First-principles data

r2SCAN run on Ge3MnMoNbZr3 (Pmn21) finished: B_0 = 143 GPa
r2SCAN+U+rVV10 run on molybdic oxide (P63/m) finished: B_0 = 45 GPa
r2SCAN+U run on kotoite-type trinickel diborate finished: B_0 = 168 GPa
r2SCAN run on MgRhSn2 (Pnma) finished: B_0 = 91 GPa
r2SCAN run on Pd2ScTi (Fm-3m) finished: B_0 = 137 GPa
r2SCAN run on Ba4Ag3Si20 (Pm-3n) finished: B_0 = 76 GPa
r2SCAN run on MgAl2As2Te (Cmc21) finished: B_0 = 59 GPa
r2SCAN run on ZrVZn4 (F-43m) finished: B_0 = 116 GPa
r2SCAN+rVV10 run on AgPS3 (P42/mnm) finished: B_0 = 21 GPa
r2SCAN run on Mg3SnMo6O16 (R-3m) finished: B_0 = 134 GPa
r2SCAN+rVV10 run on Br16Cd3MgSb8Si2 (P3m1) finished: B_0 = 15 GPa
r2SCAN+rVV10 run on 4H hexagonal elemental silver finished: B_0 = 113 GPa [experimental value: Ag (fcc, Fm-3m): bulk modulus 104 GPa]
r2SCAN+rVV10 run on In3MgTe4 (Pm-3m) finished: B_0 = 51 GPa
r2SCAN run on BeMn8Pt7 (I4/mmm) finished: B_0 = 163 GPa
r2SCAN run on Ce4O5 (I4/m) finished: B_0 = 99 GPa
r2SCAN run on Ir2ZrAl (P4/mmm) finished: B_0 = 226 GPa
r2SCAN+U+rVV10 run on Cu9O10 (P-1) finished: B_0 = 136 GPa
r2SCAN run on IrOSc3 (Cmcm) finished: B_0 = 132 GPa
r2SCAN+U+rVV10 run on CaCuGe2O6 (C2/c) finished: B_0 = 104 GPa
r2SCAN run on Ac2O4Sr (I-42d) finished: B_0 = 97 GPa
r2SCAN run on AlMn9 (P4/m) finished: B_0 = 80 GPa
r2SCAN run on RuSi31 (I-43m) finished: B_0 = 98 GPa
r2SCAN+rVV10 run on BiO8Rb4Y3 (P63/mmc) finished: B_0 = 88 GPa
r2SCAN+D4 run on LiGeSeS (P21/c) finished: B_0 = 26 GPa